Simulation summary

Formula  Symmetry  Case  Theory  Remark  Result  experiment
Lu2NiZnO6  C2/m  -  GGA-PBEsol  -  mean distance d_avg of the 5 nearest atoms from the Lu site 2.227 angstrom  -
C6H4N2O4  #14  external pressure of 4.5 GPa  rVV10  -  hole conductivity effective mass (directional harmonic mean) 1.989 m0  -
zinc-blende MgTe  -  external pressure of 3 GPa  HSE  -  lattice constant a 6.310 angstrom; ρ 4.016 g cm⁻³; average nearest-neighbour interatomic distance 2.732 angstrom; shortest bond length from Te to its first coordination sphere 2.732 angstrom; longest Te bond length in the first coordination shell 2.732 angstrom; relative volume variation -6.729 %  MgTe (phase not stated) at ambient pressure: density 3.86 g/cm³; MgTe (zincblende, F-43m) at ambient pressure: a = 6.42 Å
Rh8Al5Ga3  P1  P1 order with 50% unlike pairs  DFT-LDA  doubtful: it includes the strain energy of another functional's geometry  formation energy from the elements -0.83 eV per atom  -
Ta2VScO8  #3  biaxially strained by -3% in the (001) plane  PBEsol+DMFT  -  calculated VBM–CBM gap 1.24 eV  -
AlTi4C2Te  #187  -  GGA-PBEsol  -  density of electronic states g(E) within roughly 0.2 eV on either side of the Fermi level 0.312 states/eV per atom  -
MgGeS3  C2/c  -  MACE-MPA-0 (machine-learned potential)  -  lowest zone-center optical phonon frequency (negative if imaginary) 64.30 cm^-1  -
U2Cs2O7  #12  biaxially strained by +2.25% in the (001) plane  GGA-PBEsol  -  εs 16.6  -